Computed values

Crystal  Space group  Functional  Remark  Directionally averaged hole effective mass (harmonic mean) [m0]
tetragonal ordered Hf₀.₄Zr₀.₆O₂  I4/mmm, no. 139  mBJ  doubtful  0.774